Computed values

Within DD-r2SCAN, an interstitial Cu atom (Cu<sub>i</sub>) in α-Al<sub>2</sub>O<sub>3</sub> [R-3c, #167] (in its lowest form at each charge) (remark: the supercell may bias an open shell's anisotropy; not checked against measurements) is found to have a lowest principal value of the elastic dipole (positive if it expands the crystal) (charge +2, Fermi level at the valence band top) of 6.7 eV, a middle principal value of the elastic dipole (positive if it expands the crystal) (charge +2, Fermi level at the valence band top) of 10.4 eV and a highest principal value of the elastic dipole (positive if it expands the crystal) (charge +2, Fermi level at the valence band top) of 40.5 eV. Within r2SCAN ΔSCF on r2SCAN+rVV10 geometries, an Al atom (bonded to 2 C and Cl, and to F of the surface) of intact adsorbed AlMe2Cl on (101) face of alpha-cristobalite (SiO<sub>2</sub>) bearing 4.9 fluorine atoms per square nanometer (coverage 0.61 per nm²) (remark: its lab check passed, but had no case like this; its calibration, in a metal, may not carry over) is found to have a core-level Al 2p3/2 binding energy (from the vacuum level of the adsorbate-free surface, calibrated to one measured line) of 79.68 eV. An interstitial Cr atom (Cr<sub>i</sub>) in ordered Sc<sub>0.125</sub>Al<sub>0.875</sub>N [Cm, #8] (an ordered alloy) was studied in r2SCAN with HSE06 band edges (remark: a lower state may be missing; less sure for a partly filled d or f shell; the host's gap may be too narrow), where its transition level above valence band (+1/0) equals 4.20 eV and its transition level below conduction band (+1/0) equals 1.15 eV. Within r²SCAN, AlN [P6<sub>3</sub>mc, #186] (wurtzite structure, under a constant hydrostatic pressure of 4 GPa, in shear on (0001) along [1-100], other stresses relaxed, stress and strain counted from the hydrostatic state) is found to have a volume change (at 21% shear strain) of -1.0 %, a volume change (at 24.5% shear strain) of -1.6 %, a volume change (at 28% shear strain) of -2.3 % and a volume change (at 31.5% shear strain) of -3.3 %.